Relaxed structures from a DFT study of these cases:
- a Ge dangling bond (backed by three O) with added F near the interface of GeO2 on Ge(110)
- a Ge dangling bond (backed by three O) near the interface of GeO2 on Ge(110)

They can include metastable forms and reference structures, such as a clean host or a free molecule. Learned potentials proposed many of the starting structures, and made any amorphous part.

A periodic cell (FGe127H3O71), relaxed in r2SCAN:
202
Lattice="11.3532 0 0 0 12.0419 0 -0.2367 0.3268 27.2834" pbc="T T T"
Ge 2.776 2.103 0.684
Ge 8.473 6.121 0.736
Ge 1.343 0.127 0.84
Ge 2.616 6.162 0.766
Ge 2.662 10.067 0.805
Ge 8.4 10.114 0.802
Ge 8.655 1.957 0.948
Ge 7.25 3.982 0.869
Ge 1.32 4.068 0.892
Ge 7.088 0.12 0.951
Ge 1.187 8.132 1.033
Ge 7.061 8.102 1.029
Ge 4.244 2.12 2.704
Ge 4.235 6.099 2.714
Ge 5.572 0.069 2.845
Ge 5.715 4.095 2.812
Ge 9.878 6.097 2.817
Ge 4.163 10.093 2.814
Ge 9.824 10.137 2.834
Ge 0.001 0.04 2.903
Ge 10.002 2.079 2.949
Ge -0.009 4.119 2.943
Ge 5.63 8.111 2.982
Ge 11.229 8.133 3.038
Ge 7.021 0.084 4.841
Ge 2.821 2.097 4.758
Ge 2.843 6.098 4.793
Ge 8.466 6.097 4.849
Ge 1.422 0.062 4.882
Ge 8.466 2.084 4.86
Ge 1.42 4.108 4.904
Ge 7.048 4.096 4.869
Ge 1.396 8.093 4.934
Ge 2.814 10.096 4.865
Ge 8.448 10.134 4.859
Ge 7.052 8.107 4.963
Ge 4.21 2.092 6.807
Ge 4.234 6.106 6.84
Ge 9.898 10.114 6.847
Ge -0.032 0.082 6.865
Ge 5.63 0.089 6.851
Ge 9.903 2.088 6.855
Ge -0.03 4.101 6.884
Ge 5.641 4.093 6.868
Ge 9.895 6.098 6.868
Ge -0.039 8.101 6.91
Ge 4.234 10.105 6.866
Ge 5.653 8.104 6.966
Ge 2.781 2.091 8.818
Ge 2.808 6.107 8.849
Ge 7.081 12.125 8.825
Ge 8.498 2.092 8.859
Ge 1.378 4.112 8.892
Ge 7.075 4.093 8.864
Ge 8.499 6.099 8.906
Ge 1.375 8.096 8.903
Ge 2.791 10.108 8.853
Ge 8.489 10.108 8.864
Ge 1.372 12.118 8.876
Ge 7.076 8.094 8.969
Ge 4.222 2.084 10.802
Ge 5.633 4.091 10.839
Ge 4.251 10.097 10.818
Ge 5.64 12.118 10.794
Ge 9.923 2.119 10.858
Ge -0.028 4.125 10.909
Ge 4.221 6.091 10.868
Ge -0.014 8.106 10.925
Ge 9.907 10.092 10.863
Ge -0.045 12.117 10.888
Ge 9.871 6.113 10.966
Ge 5.649 8.094 10.988
Ge 7.165 12.124 12.696
Ge 2.798 2.063 12.798
Ge 8.471 2.125 12.818
Ge 1.43 12.073 12.847
Ge 1.378 4.071 12.921
Ge 6.953 4.091 12.893
Ge 2.815 6.09 12.889
Ge 1.474 8.135 12.892
Ge 2.93 10.137 12.851
Ge 8.497 10.07 12.861
Ge 8.384 6.103 12.982
Ge 6.99 8.137 13.093
Ge 5.878 0.251 14.707
Ge 9.874 1.942 14.81
Ge 4.204 2.021 14.794
Ge -0.016 8.068 14.831
Ge 9.903 10.031 14.846
Ge -0.046 12.003 14.797
Ge 11.205 4.005 14.876
Ge 5.463 4.127 14.892
Ge 9.917 6.081 14.915
Ge 4.382 10.36 14.859
Ge 4.152 6.221 14.963
Ge 5.523 8.235 15.205
O 7.04 0.357 16.096
O 3.08 1.617 16.124
O 6.79 3.962 16.077
H 9.013 10.018 16.089
O 3.121 10.673 16.061
O 2.996 6.192 16.32
O 0.856 4.071 16.351
O 0.818 8.133 16.408
O 0.772 11.934 16.378
O 9.104 6.374 16.487
Ge 8.481 1.231 16.678
Ge 2.467 12.137 16.745
O 6.131 8.118 16.89
H 6.345 11.412 17.212
Ge 2.044 7.285 17.291
O 5.621 10.859 17.578
O 11.15 1.92 17.751
Ge 6.938 3.709 17.799
O 9.235 12.061 17.752
O 8.035 2.376 17.938
Ge 0.26 3.579 17.918
Ge 9.164 5.828 18.144
O 2.981 8.524 18.075
Ge 6.107 9.316 18.2
O 5.44 3.21 18.545
O 10.267 4.531 18.459
O 7.577 5.161 18.518
O 2.758 12.242 18.452
O 1.309 6.325 18.552
Ge 10.44 0.716 18.817
O 7.734 9.284 18.847
O 1.558 3.594 19.067
O 9.504 7.126 19.273
O 3.848 5.299 19.434
O 0.16 11.51 19.392
Ge 2.109 5.158 19.595
O 5.106 9.084 19.615
Ge 3.393 8.863 19.741
Ge 1.845 11.695 19.834
Ge 4.81 3.948 19.997
Ge 8.275 8.122 20.027
O 9.918 1.662 20.177
O 6.933 7.093 20.449
O 2.456 10.171 20.404
O 3.666 3.056 20.937
O 3.17 7.602 20.915
O 6.183 4.342 20.994
O 1.964 0.808 21.125
O 1.529 5.397 21.217
O 7.554 0.689 21.301
O 8.783 8.97 21.477
Ge 9.027 1.565 21.649
Ge 6.69 5.87 21.643
O 4.705 0.554 21.683
Ge 3.327 1.612 21.85
Ge 1.992 6.893 21.976
O 8.682 3.191 22.107
O 0.562 7.872 22.176
O 6.282 10.392 22.231
Ge 6.257 12.144 22.306
O 5.336 6.464 22.59
O 8.087 5.71 22.693
Ge 7.719 9.525 22.769
O 10.04 0.948 22.923
O 0.018 10.502 22.994
O 2.721 2.035 23.422
Ge 8.637 4.239 23.483
O 2.683 6.445 23.52
Ge 0.251 8.883 23.558
O 8.555 10.726 23.696
Ge 10.122 11.473 23.742
O 7.22 8.241 23.818
O 6.512 0.768 23.925
Ge 5.74 7.341 24.033
O 10.209 4.524 24.189
O 4.584 3.845 24.344
O 10.142 8.36 24.409
O 4.449 8.414 24.558
O 7.459 3.735 24.681
O 1.57 8.71 24.724
Ge 3.058 3.08 24.772
F 4.045 12.143 24.76
O 1.777 4.286 24.921
Ge 2.035 7.019 25.026
O 0.193 2.16 25.174
Ge 5.949 4.439 25.248
Ge 0.077 3.918 25.287
O 6.102 6.176 25.273
Ge 5.679 12.14 25.297
O 10.512 11.63 25.426
O 0.433 6.362 25.496
O 6.06 10.464 25.608
Ge 10.436 7.45 25.88
Ge 4.764 9.341 26.018
O 3.259 2.296 26.329
Ge 10.866 1.043 26.353
O 9.06 6.54 26.416
O 3.088 6.745 26.389
O 3.403 10.245 26.6
O 5.912 0.963 26.768
O 9.317 1.796 26.763
H 9.032 10.427 26.835
O 5.736 4.043 26.927
O 11.085 4.23 26.992
O 5.424 8.266 27.203
O 10.923 8.538 27.16

A periodic cell (FGe127H3O71), relaxed in r2SCAN:
202
Lattice="11.3532 0 0 0 12.0419 0 -0.2367 0.3268 27.2834" pbc="T T T"
Ge 3.001 9.703 0.539
Ge 1.219 0.334 0.737
Ge 2.826 2.142 0.694
Ge 2.642 6.09 0.814
Ge 8.508 6.098 0.772
Ge 8.387 10.088 0.783
Ge 1.342 4.048 0.925
Ge 7.223 4 0.882
Ge 7.093 0.107 0.966
Ge 8.602 1.989 0.953
Ge 1.258 8.061 1.045
Ge 7.084 8.055 1.041
Ge 4.276 2.093 2.716
Ge 4.255 6.077 2.747
Ge 4.219 10.048 2.746
Ge 5.722 4.082 2.83
Ge 9.922 6.073 2.828
Ge 9.823 10.101 2.808
Ge 5.602 0.037 2.863
Ge 10.012 2.043 2.921
Ge 0.007 12.031 2.863
Ge 0.007 4.082 2.961
Ge 5.672 8.076 3.003
Ge 11.264 8.125 3.032
Ge 2.835 2.068 4.754
Ge 8.493 2.056 4.85
Ge 2.851 6.076 4.806
Ge 2.839 10.068 4.803
Ge 1.438 12.073 4.846
Ge 7.043 0.058 4.855
Ge 1.438 4.078 4.915
Ge 7.081 4.074 4.867
Ge 8.498 6.076 4.856
Ge 1.415 8.075 4.936
Ge 8.472 10.107 4.856
Ge 7.081 8.079 4.981
Ge 4.227 2.07 6.801
Ge 9.922 2.064 6.848
Ge 4.25 6.085 6.845
Ge 4.247 10.086 6.83
Ge 9.914 10.095 6.845
Ge -0.009 12.1 6.844
Ge -0.014 4.077 6.893
Ge 5.66 4.074 6.862
Ge 9.916 6.076 6.876
Ge -0.023 8.084 6.909
Ge 5.646 12.11 6.853
Ge 5.665 8.086 6.969
Ge 2.796 2.076 8.814
Ge 2.805 10.092 8.83
Ge 7.091 12.109 8.827
Ge 8.51 2.075 8.851
Ge 1.392 4.095 8.899
Ge 7.086 4.077 8.863
Ge 2.821 6.09 8.853
Ge 8.508 6.085 8.907
Ge 1.39 8.08 8.901
Ge 8.499 10.093 8.86
Ge 1.386 12.102 8.862
Ge 7.085 8.081 8.973
Ge 4.229 2.075 10.803
Ge 5.642 4.082 10.841
Ge 4.256 10.086 10.808
Ge 5.646 12.107 10.79
Ge 9.931 2.109 10.851
Ge -0.021 4.117 10.914
Ge 4.229 6.082 10.874
Ge -0.007 8.095 10.92
Ge 9.915 10.082 10.858
Ge -0.037 12.106 10.875
Ge 9.876 6.104 10.968
Ge 5.657 8.086 10.993
Ge 7.17 12.117 12.688
Ge 2.795 2.058 12.794
Ge 8.475 2.121 12.809
Ge 2.928 10.13 12.841
Ge 1.43 12.067 12.84
Ge 1.38 4.069 12.93
Ge 6.957 4.087 12.9
Ge 2.819 6.088 12.892
Ge 1.472 8.128 12.89
Ge 8.503 10.064 12.856
Ge 8.389 6.099 12.987
Ge 6.994 8.134 13.101
Ge 5.87 0.251 14.687
Ge 9.876 1.945 14.801
Ge 4.199 2.022 14.789
Ge -0.018 8.066 14.831
Ge 9.904 10.03 14.844
Ge -0.048 12.004 14.792
Ge 11.209 4.006 14.889
Ge 5.452 4.13 14.894
Ge 9.913 6.079 14.928
Ge 4.373 10.363 14.854
Ge 4.152 6.229 14.969
Ge 5.524 8.245 15.218
O 7.035 0.358 16.07
O 3.094 1.622 16.135
O 6.751 3.971 16.105
H 9.008 10.015 16.082
O 3.115 10.684 16.058
O 2.996 6.2 16.328
O 0.851 4.066 16.369
O 0.821 8.143 16.403
O 0.768 11.954 16.373
O 9.081 6.367 16.491
Ge 8.469 1.238 16.657
Ge 2.463 12.147 16.747
O 6.123 8.147 16.908
H 6.341 11.436 17.196
Ge 2.043 7.297 17.294
O 5.615 10.896 17.577
O 9.226 12.06 17.716
O 11.136 1.928 17.775
Ge 6.915 3.704 17.823
O 8.01 2.368 17.923
Ge 0.244 3.587 17.938
O 2.974 8.541 18.075
Ge 9.139 5.833 18.155
Ge 6.093 9.356 18.211
O 10.254 4.548 18.469
O 7.562 5.154 18.539
O 2.729 12.25 18.459
O 5.44 3.207 18.614
O 1.299 6.34 18.551
Ge 10.395 0.722 18.816
O 7.717 9.325 18.87
O 1.532 3.614 19.1
O 9.471 7.144 19.271
O 0.118 11.53 19.413
O 3.825 5.301 19.466
Ge 2.083 5.182 19.615
O 5.082 9.143 19.621
Ge 3.373 8.899 19.741
Ge 1.807 11.718 19.84
Ge 4.792 3.963 20.049
Ge 8.243 8.137 20.032
O 9.776 1.655 20.135
O 6.883 7.116 20.415
O 2.413 10.19 20.406
O 3.156 7.626 20.904
O 3.657 3.061 20.992
O 1.916 0.841 21.128
O 6.133 4.399 21.07
O 1.492 5.45 21.23
O 7.438 0.853 21.454
O 8.758 8.95 21.502
O 4.628 0.489 21.697
Ge 8.992 1.619 21.668
Ge 6.638 5.95 21.668
Ge 3.296 1.601 21.868
Ge 1.99 6.936 21.988
O 8.835 3.284 22.091
O 0.592 7.947 22.24
O 6.286 10.4 22.223
Ge 6.174 12.14 22.379
O 5.326 6.606 22.625
O 8.067 5.792 22.672
O 10.069 0.931 22.841
Ge 7.714 9.542 22.791
O 0.066 10.546 23.13
O 2.78 1.969 23.488
Ge 8.648 4.332 23.455
O 2.696 6.465 23.517
Ge 0.288 8.917 23.654
O 8.549 10.766 23.689
Ge 10.112 11.52 23.766
O 7.208 8.324 23.911
O 6.266 0.686 24.04
Ge 5.736 7.407 24.117
O 10.169 4.73 24.218
O 4.578 3.902 24.325
O 10.166 8.371 24.466
O 7.442 3.728 24.579
O 4.399 8.4 24.679
Ge 3.073 3.114 24.766
O 1.594 8.688 24.831
O 1.799 4.324 24.885
O 0.039 2.321 25.04
Ge 2.078 6.982 25.05
F 3.828 11.889 25.063
Ge 5.971 4.446 25.219
Ge 0.073 4.079 25.26
O 6.167 6.174 25.265
Ge 5.505 12.038 25.437
O 0.453 6.327 25.498
O 10.39 11.789 25.453
Ge 10.455 7.422 25.909
O 5.909 10.396 25.853
Ge 4.583 9.249 26.239
Ge 10.734 1.266 26.28
O 3.277 2.343 26.326
O 9.086 6.511 26.449
O 3.106 6.673 26.425
O 9.177 1.995 26.685
H 9.025 10.396 26.82
O 5.814 0.935 26.852
O 5.763 4.029 26.896
O -0.226 4.229 27.004
O 5.488 8.095 27.208
O 10.978 8.484 27.195
O 1.875 11.408 27.177

A periodic cell (FGe127H3O71), relaxed in HSE06:
202
Lattice="11.3532 0 0 0 12.0419 0 -0.2367 0.3268 27.2834" pbc="T T T"
Ge 2.771 2.105 0.692
Ge 1.341 0.125 0.838
Ge 8.487 6.125 0.763
Ge 2.615 6.162 0.774
Ge 2.666 10.066 0.823
Ge 8.4 10.11 0.822
Ge 7.262 3.987 0.879
Ge 1.318 4.07 0.899
Ge 7.089 0.118 0.968
Ge 8.655 1.955 0.975
Ge 1.191 8.135 1.052
Ge 7.062 8.096 1.052
Ge 4.242 2.122 2.709
Ge 4.231 6.098 2.721
Ge 5.713 4.097 2.811
Ge 9.882 6.097 2.838
Ge 4.163 10.097 2.829
Ge 9.824 10.138 2.848
Ge 0.004 0.038 2.907
Ge 5.571 0.071 2.858
Ge 10.005 2.077 2.969
Ge -0.009 4.119 2.951
Ge 5.623 8.111 2.995
Ge 11.227 8.134 3.054
Ge 2.821 2.097 4.762
Ge 2.842 6.097 4.799
Ge 1.423 0.063 4.886
Ge 7.02 0.085 4.85
Ge 8.463 2.085 4.871
Ge 1.421 4.107 4.911
Ge 7.044 4.096 4.87
Ge 8.461 6.096 4.858
Ge 1.398 8.093 4.944
Ge 2.812 10.096 4.875
Ge 8.446 10.135 4.869
Ge 7.051 8.108 4.972
Ge 4.208 2.092 6.808
Ge 4.233 6.106 6.843
Ge -0.035 0.082 6.864
Ge 5.627 0.09 6.855
Ge 9.901 2.089 6.861
Ge -0.032 4.1 6.887
Ge 5.638 4.093 6.869
Ge 9.893 6.097 6.871
Ge -0.042 8.1 6.913
Ge 4.234 10.105 6.872
Ge 9.897 10.114 6.852
Ge 5.65 8.104 6.971
Ge 2.778 2.091 8.816
Ge 2.807 6.107 8.85
Ge 7.08 12.125 8.825
Ge 8.494 2.093 8.86
Ge 1.378 4.112 8.892
Ge 7.073 4.094 8.862
Ge 8.496 6.099 8.905
Ge 1.374 8.094 8.903
Ge 2.787 10.108 8.852
Ge 8.485 10.107 8.864
Ge 1.37 12.118 8.872
Ge 7.074 8.094 8.971
Ge 4.221 2.084 10.797
Ge 5.631 4.092 10.836
Ge 4.248 10.096 10.815
Ge 5.636 12.117 10.789
Ge 9.921 2.121 10.853
Ge -0.03 4.126 10.906
Ge 4.218 6.091 10.868
Ge -0.018 8.105 10.919
Ge 9.905 10.091 10.858
Ge -0.053 12.118 10.876
Ge 9.868 6.113 10.961
Ge 5.648 8.094 10.987
Ge 7.168 12.12 12.683
Ge 2.795 2.062 12.788
Ge 8.468 2.125 12.81
Ge 2.917 10.139 12.84
Ge 1.424 12.077 12.828
Ge 1.375 4.069 12.916
Ge 6.952 4.091 12.888
Ge 2.808 6.09 12.884
Ge 1.466 8.133 12.884
Ge 8.502 10.07 12.857
Ge 8.381 6.101 12.972
Ge 6.993 8.139 13.085
Ge 5.88 0.248 14.69
Ge 9.866 1.934 14.802
Ge 4.209 2.021 14.777
Ge -0.023 8.059 14.822
Ge 9.909 10.031 14.843
Ge 4.37 10.366 14.838
Ge -0.041 12.006 14.782
Ge 11.203 3.995 14.868
Ge 5.455 4.131 14.879
Ge 9.912 6.071 14.902
Ge 4.149 6.227 14.954
Ge 5.521 8.245 15.178
O 7.04 0.341 16.075
O 3.116 1.614 16.121
O 6.75 3.968 16.085
H 9.021 10.024 16.087
O 3.146 10.688 16.068
O 0.84 4.053 16.345
O 3.015 6.21 16.321
O 0.798 11.962 16.344
O 0.816 8.102 16.388
O 9.1 6.339 16.471
Ge 8.472 1.212 16.668
Ge 2.484 12.148 16.737
O 6.137 8.163 16.853
H 6.341 11.424 17.208
Ge 2.037 7.276 17.287
O 5.633 10.886 17.615
O 9.236 12.055 17.739
O 11.128 1.919 17.751
Ge 6.923 3.696 17.795
O 8.01 2.36 17.908
Ge 0.252 3.569 17.913
Ge 9.16 5.814 18.129
O 2.937 8.525 18.083
Ge 6.108 9.327 18.186
O 10.271 4.533 18.445
O 2.745 12.258 18.444
O 7.585 5.137 18.503
O 1.313 6.304 18.535
O 5.44 3.209 18.564
Ge 10.436 0.704 18.806
O 7.73 9.275 18.831
O 1.538 3.593 19.069
O 9.498 7.125 19.235
O 0.17 11.518 19.382
O 3.828 5.277 19.451
Ge 2.093 5.149 19.597
O 5.098 9.049 19.578
Ge 3.388 8.861 19.732
Ge 1.851 11.701 19.827
Ge 4.803 3.94 20.008
Ge 8.281 8.117 20
O 9.893 1.629 20.162
O 6.956 7.077 20.426
O 2.481 10.187 20.384
O 3.678 3.038 20.949
O 3.144 7.611 20.908
O 6.168 4.355 20.999
O 1.971 0.802 21.125
O 1.512 5.412 21.21
O 7.531 0.744 21.334
O 8.777 8.966 21.447
Ge 9.03 1.574 21.645
Ge 6.693 5.878 21.631
O 4.695 0.546 21.717
Ge 3.323 1.604 21.861
Ge 1.98 6.898 21.974
O 8.747 3.209 22.093
O 0.566 7.888 22.191
O 6.307 10.404 22.204
Ge 6.252 12.147 22.318
O 5.356 6.495 22.577
O 8.087 5.71 22.675
Ge 7.731 9.529 22.74
O 10.043 0.936 22.901
O 0.039 10.512 23.034
O 2.745 2.032 23.438
Ge 8.649 4.251 23.464
O 2.665 6.452 23.517
Ge 0.264 8.89 23.576
O 8.574 10.721 23.66
Ge 10.126 11.48 23.742
O 7.226 8.258 23.793
O 6.491 0.73 23.947
Ge 5.762 7.348 24.026
O 10.2 4.527 24.209
O 4.579 3.863 24.366
O 10.164 8.365 24.43
O 7.449 3.729 24.625
O 4.475 8.403 24.576
O 1.581 8.7 24.728
Ge 3.06 3.09 24.777
F 4.031 12.124 24.816
O 1.767 4.277 24.905
Ge 2.034 7.013 25.029
O 0.176 2.163 25.184
Ge 5.967 4.44 25.235
O 6.131 6.17 25.244
Ge 0.075 3.915 25.286
Ge 5.669 12.119 25.325
O 10.468 11.652 25.43
O 0.436 6.372 25.506
O 6.05 10.454 25.645
Ge 10.45 7.46 25.898
Ge 4.77 9.317 26.041
O 3.251 2.329 26.341
Ge 10.856 1.047 26.358
O 3.074 6.737 26.397
O 9.079 6.566 26.456
O 3.406 10.2 26.632
O 5.918 0.942 26.786
O 9.33 1.809 26.804
O 5.784 4.05 26.913
H 9.036 10.425 26.858
O 11.104 4.234 26.987
O 5.444 8.248 27.216
O 10.951 8.547 27.165

A periodic cell (FGe127H4O71, charge -1), relaxed in r2SCAN:
203
Lattice="11.3532 0 0 0 12.0419 0 -0.2367 0.3268 27.2834" pbc="T T T"
Ge 2.769 2.123 0.656
Ge 8.464 6.145 0.717
Ge 1.329 0.147 0.822
Ge 7.239 4.006 0.85
Ge 2.613 6.179 0.751
Ge 2.654 10.09 0.784
Ge 8.392 10.139 0.771
Ge 7.073 0.143 0.886
Ge 8.64 1.975 0.93
Ge 1.309 4.087 0.853
Ge 7.051 8.13 1.017
Ge 1.185 8.15 1.024
Ge 4.241 2.132 2.684
Ge 4.23 6.113 2.705
Ge 5.58 0.083 2.808
Ge 5.712 4.109 2.801
Ge 9.867 6.117 2.804
Ge 4.162 10.111 2.795
Ge 9.812 10.154 2.811
Ge -0.01 0.06 2.889
Ge 9.988 2.099 2.933
Ge -0.016 4.136 2.913
Ge 5.628 8.125 2.975
Ge 11.223 8.152 3.028
Ge 2.818 2.111 4.746
Ge 7.013 0.097 4.819
Ge 2.838 6.111 4.785
Ge 8.463 6.109 4.848
Ge 8.445 10.148 4.846
Ge 1.416 0.077 4.869
Ge 8.462 2.096 4.854
Ge 1.411 4.122 4.88
Ge 7.041 4.108 4.864
Ge 1.389 8.107 4.925
Ge 2.811 10.109 4.85
Ge 7.048 8.12 4.96
Ge 5.626 0.1 6.833
Ge 4.202 2.103 6.805
Ge 4.228 6.116 6.837
Ge 9.893 10.124 6.838
Ge -0.033 0.092 6.858
Ge 9.897 2.098 6.853
Ge -0.034 4.11 6.869
Ge 5.637 4.104 6.87
Ge 9.887 6.106 6.876
Ge -0.043 8.109 6.904
Ge 4.227 10.114 6.859
Ge 5.65 8.114 6.967
Ge 2.779 2.101 8.827
Ge 7.075 12.133 8.81
Ge 8.493 2.101 8.862
Ge 1.372 4.118 8.879
Ge 7.067 4.101 8.874
Ge 2.805 6.112 8.851
Ge 8.497 6.104 8.929
Ge 1.368 8.098 8.901
Ge 2.789 10.11 8.853
Ge 8.486 10.116 8.858
Ge 1.369 12.125 8.873
Ge 7.072 8.101 8.976
Ge 4.217 2.092 10.823
Ge 4.247 10.095 10.825
Ge 5.629 12.123 10.775
Ge 9.914 2.13 10.867
Ge -0.025 4.132 10.901
Ge 5.636 4.098 10.863
Ge 4.218 6.097 10.876
Ge -0.022 8.102 10.923
Ge 9.903 10.094 10.86
Ge -0.053 12.127 10.881
Ge 9.861 6.109 11.006
Ge 5.656 8.09 11.007
Ge 7.157 12.12 12.666
Ge 2.802 2.079 12.834
Ge 8.463 2.12 12.836
Ge 2.898 10.139 12.842
Ge 8.478 10.064 12.848
Ge 1.419 12.092 12.843
Ge 1.372 4.085 12.914
Ge 6.95 4.096 12.93
Ge 2.812 6.1 12.896
Ge 1.448 8.133 12.899
Ge 8.432 6.079 13.084
Ge 7.007 8.106 13.117
Ge 5.873 0.228 14.675
Ge 9.873 1.972 14.83
Ge -0.053 8.067 14.835
Ge 9.881 10.036 14.826
Ge 4.371 10.342 14.828
Ge -0.073 12.006 14.78
Ge 4.213 2.006 14.852
Ge -0.098 4.013 14.908
Ge 5.471 4.132 14.957
Ge 4.133 6.224 14.996
Ge 9.915 6.071 15.119
Ge 5.521 8.24 15.226
O 7.1 0.253 16.004
O 6.834 4.069 16.106
H 8.986 10.026 16.063
O 3.166 10.593 16.094
O 3.144 1.516 16.192
O 1.101 3.731 16.207
O 2.931 6.224 16.314
O 0.795 11.811 16.318
O 0.858 8.253 16.36
O 9.151 6.464 16.649
Ge 8.453 1.212 16.673
Ge 2.467 12.045 16.757
O 6.081 8.208 16.927
H 6.321 11.467 17.196
Ge 1.983 7.323 17.288
O 10.163 4.283 17.458
O 5.583 10.974 17.614
O 9.222 12.039 17.735
O -0.04 1.731 17.787
Ge 0.29 3.432 17.753
Ge 6.988 3.753 17.828
O 7.842 2.246 17.947
O 2.913 8.521 18.129
Ge 6.061 9.423 18.228
Ge 9.389 5.699 18.33
O 5.4 3.372 18.482
O 1.156 6.326 18.47
O 2.691 12.122 18.476
O 7.735 5.081 18.633
Ge 10.411 0.666 18.831
O 7.663 9.447 18.91
O 1.393 3.61 19.079
O 9.515 7.35 19.073
O 3.671 5.323 19.381
O 0.07 11.453 19.503
Ge 1.926 5.182 19.566
O 5.045 9.166 19.629
F 10.207 5.072 19.794
Ge 3.351 8.883 19.778
Ge 4.715 4.035 19.937
Ge 8.296 8.184 19.942
Ge 1.768 11.657 19.877
O 9.843 1.693 20.118
O 6.951 7.137 20.369
O 2.386 10.15 20.486
O 3.633 3.057 20.883
O 3.168 7.603 20.934
O 6.054 4.432 20.981
O 1.93 0.82 21.126
O 1.475 5.42 21.227
O 7.536 0.663 21.296
O 8.777 8.974 21.455
O 4.677 0.509 21.62
Ge 8.988 1.581 21.611
Ge 6.677 5.939 21.573
Ge 3.334 1.608 21.788
Ge 1.974 6.904 21.975
O 8.567 3.179 22.1
O 0.555 7.901 22.181
O 6.255 10.384 22.224
Ge 6.227 12.137 22.296
O 5.354 6.581 22.544
O 8.046 5.738 22.66
Ge 7.72 9.547 22.729
O 10.05 0.985 22.864
O 0.028 10.545 22.989
Ge 8.598 4.268 23.439
O 2.884 1.932 23.452
O 2.681 6.472 23.516
Ge 0.246 8.924 23.549
O 8.543 10.78 23.634
Ge 10.108 11.517 23.7
O 6.387 0.781 23.907
O 7.239 8.311 23.853
Ge 5.759 7.403 24.009
O 10.184 4.521 24.14
O 4.558 3.937 24.333
O 10.14 8.408 24.409
O 4.446 8.448 24.554
Ge 3.061 3.113 24.725
O 7.448 3.792 24.681
O 1.569 8.756 24.717
O 1.744 4.276 24.806
Ge 2.037 7.066 25.011
H 3.987 12.29 24.965
O 0.185 2.154 25.139
Ge 0.056 3.91 25.226
Ge 5.94 4.501 25.233
O 6.096 6.235 25.257
Ge 5.458 12.217 25.278
O 10.476 11.656 25.395
O 0.435 6.396 25.468
O 5.994 10.558 25.603
Ge 10.437 7.476 25.864
Ge 4.761 9.385 26.005
Ge 10.85 1.055 26.33
O 3.231 2.312 26.284
O 9.065 6.56 26.404
O 3.082 6.763 26.375
O 3.373 10.294 26.556
O 5.927 1.028 26.728
O 9.325 1.846 26.75
H 9.031 10.425 26.811
O 5.714 4.101 26.913
O 11.094 4.246 26.933
O 5.388 8.322 27.22
O 10.921 8.555 27.154
